FrCuS (Cmcm) by DD-r²SCANH => calculated band-gap energy 3.48 eV
HfNb₂S₆ (P-31m) by HSE03+SOC => calculated band-gap energy 0.00 eV